DFT results

Crystal; Symmetry; System; Theory; Electron work function [eV]
ZrInSeS; R3m, rhombohedral; (112̄0) face, 3.6 Å film; optB86b-vdW; 4.39